{"compound": "Cu2Ga2SeS3", "space_group": "C2", "system": "antisite Ga on the Cu sublattice, at the defect's most favorable μ limit", "method": "r2SCAN with HSE06 band edges", "remark": "further charges may be stable", "formation energy with Fermi level at valence band top (charge +2) [eV]": -0.39, "formation energy with Fermi level at valence band top (charge 0) [eV]": 2.21}